First-principles data

AM05 run on Heusler Ni₂ZrAl finished: magnetic moment = 0.00 μ_B/atom